Compound  Space group  System  Method  Remark  Result
N3NaSi2  Cmc2_1, no. 36  -  HSE  -  calculated smallest direct gap 5.83 eV
C2K2MnO8  P-1, no. 2  -  r2SCAN+U  -  ρ 2.68 g/cm^3
AsIn4Sb3(331) surface  P-43m, no. 215  -  r2SCAN+rVV10  -  γ_surf 0.67 J m-2
SiTi3  I-4, no. 82  -  r²SCAN  -  ρ 4.38 g/cm^3; formation energy ΔE_cp relative to the most competing phases 23 meV/atom; atomisation energy per atom 5.19 eV atom⁻¹; density of states at the Fermi energy 0.90 per eV per atom
F7ScZr  P2_1, no. 4  -  r2SCAN+rVV10  -  V/N 13.2 Å³/atom
Be8FePd7  Fd-3m, no. 227  -  r²SCAN  -  G 96.1 GPa; modulus of elasticity 244 GPa
PbSnTe3Yb  P3m1, no. 156  -  r2SCAN+rVV10  -  V/N 32.5 Å³/atom
P3Ru  C2/c, no. 15  -  r2SCAN+rVV10  -  V/N 15.2 Å³/atom
Ag2AlBO4  Pc  -  r²SCAN  -  E_f -1.86 eV atom⁻¹
GaH4Na  I4_1/amd, no. 141  -  r2SCANh  -  calculated VBM–CBM gap 5.04 eV
B4ClIO8Pr2  P-1, no. 2  -  r2SCAN+rVV10  -  bulk modulus K 78 GPa
FeInMg3N4  P-1, no. 2  -  r²SCAN  -  ρ 4.53 g/cm^3; atomisation energy per atom 4.03 eV atom⁻¹
B2Ba3Se6  R-3c, no. 167  -  r²SCAN  -  G 11 GPa; modulus of elasticity 30 GPa
InMgN  I-4m2, no. 119  -  r²SCAN  -  E_f -0.36 eV atom⁻¹
CoFO2Sr  P-1, no. 2  nonmagnetic calculation  r2SCAN+U  -  V/N 12.8 Å³/atom
double perovskite Ca2O6SbSc  -  -  r²SCAN  -  V/N 12.2 Å³/atom
O14Sb3Y5  Pm, no. 6  -  the RPA on formation and cohesion (on r2SCAN's orbitals)  -  formation energy from exact exchange plus RPA correlation (EXX+RPA) -2.97 eV atom⁻¹; E_coh (RPA) 5.87 eV atom⁻¹
Br4CuInXe  I-4, no. 82  -  r2SCAN+rVV10  -  net spin moment 0.00 Bohr magnetons per atom
V4Mo2O13  P1  -  r2SCAN+U  the magnetic order is undecided  net spin moment 0.32 Bohr magnetons per atom
Mg2MoO5  P-1, no. 2  -  r²SCAN  -  E_f -2.56 eV atom⁻¹
B2MnNb2  P4/mbm, no. 127  -  r²SCAN  -  highest magnetic moment on any atom 2.30 μ_B; magnetisation μ_0M 0.00 T; abs((N_↑ − N_↓)/(N_↑ + N_↓)) at E_F 0.00 %; E(lowest non-FM order) − E(FM) -14 meV per magnetic atom
CaIrLa2O6  P2_1/c, no. 14  -  r2SCAN+rVV10  -  ρ 7.40 g/cm^3; formation energy ΔE_cp relative to the most competing phases 2 meV/atom; atomisation energy per atom 6.39 eV atom⁻¹
MnO13Te6(10-11) surface  R-3, no. 148  -  r2SCAN+U  -  γ_surf 0.42 J m-2
Ge2Hf2ScTi  P-4m2, no. 115  -  r²SCAN  -  V/N 18.7 Å³/atom